Simulation summary

monoclinic HfNi2Te3 [C2/m, monoclinic], (001) face, thickness t = 7.1 Å / LDA (remark: doubtful: it includes the strain energy of another functional's geometry) / surface formation energy 0.60 J/m2
Mg2ZnTe3 [Cc], (010) surface, 6.7 Å film / rev-vdW-DF2 (remark: doubtful: it includes the strain energy of another functional's geometry) / surface formation energy 0.42 J/m2
orthorhombic La2GeS5 [Pbam, orthorhombic], (100) face, thickness t = 11.6 Å / SevenNet-l3i5 (machine-learned potential) / surface formation energy 0.45 J/m2
monoclinic tungsten diphosphide, (010) face, thickness t = 9.4 Å / PET-OMat-S (machine-learned potential) / surface formation energy 1.66 J/m2